DFT results

- bond-breaking step that turns adsorbed CHNH₂ into adsorbed CNH₂ plus hydrogen adatom on Si/Ti-terminated Ti₅Si₃(0001): harmonic transition-state theory on rev-vdW-DF2 (remark: this method missed its lab check on barriers; the program warned about an electronic state) log10 k_fwd (s⁻¹) at 200 °C 6.4, log10 k_fwd (s⁻¹) at 300 °C 7.6, log10 k_fwd (s⁻¹) at 400 °C 8.5, log10 of the reverse rate coefficient in s⁻¹ per surface site at 300 °C, for unit coverages of the reacting species -1.3
- β-phase Si₃N₄(0001) at coverages of 6.0 NH₂ nm⁻² and 6.0 NH nm⁻², reaction N-SiH2I* + NH2 → N-SiHI* + NH3 (hydrogen abstraction by a radical; following N-H* + SiH2I2 → N-SiH2I* + HI; the grafted Si is bonded to one NH of the surface), simulation cell of area 1.50 nm²: transition-state theory on HSE06-D3(BJ)//r2SCAN+rVV10 (remark: not checked against measurements) log10(r/s⁻¹) per free site from the gas at 1 Torr and 100 °C 4.7, log10(r/s⁻¹) per free site from the gas at 1 Torr and 200 °C 4.4, log10(r/s⁻¹) per free site from the gas at 1 Torr and 300 °C 4.3, log10(r/s⁻¹) per free site from the gas at 1 Torr and 400 °C 4.2, log10 of the first-order rate constant in s⁻¹ for barrier crossing from the adsorbed state at 100 °C 10.7, log10 of the first-order rate constant in s⁻¹ for barrier crossing from the adsorbed state at 200 °C 10.8
- Ba-doped SrZrO₃ perovskite (2 Ba replacing Sr per 8 f.u.), disorder modeled by one quasirandom supercell at zero stress: DFT-LDA (remark: not checked against measurements) energy with respect to 0.75 SrZrO₃ + 0.25 BaZrO₃ in their perovskite phases 42.6 meV per formula unit
- amorphous phase of InGaZnO₄ (3 K/ps quench), O atom (bonded to 1 In, 1 Ga and 2 Zn; 2.57 Å from the defect) at interstitial H (charge +1; as a hydroxyl; nearest metals In at 2.3 Å, Zn at 2.4 Å, Zn at 2.4 Å, Ga at 2.7 Å and In at 2.8 Å): r2SCAN meta-GGA (remark: not checked against measurements; a learned potential made the glass; includes a lasting rearrangement of the glass; without the cell's charged background, about 0.2 eV higher per unit of positive charge; with the core hole its sign may differ) O 1s XPS binding energy shift (initial-state approximation) referenced to the mean of all O sites in the defect-free film 0.20 eV, initial-state ΔBE(O 1s) vs. the same atom without the defect -0.05 eV